Ti diffusion along the coincidence interface of Ir(111) with Ti-terminated TiN(111), 16:13 supercell match, relative rotation 13.9°, with the strain (0.8% and 0.8%) applied to TiN | DFT (r2SCAN) (remark: this method missed its lab check; an idealized interface; metastable, as the host can rebuild around the defect) | E(Ti_Ir + V_Ir pair) − E(most stable Ti state there) 1.19 eV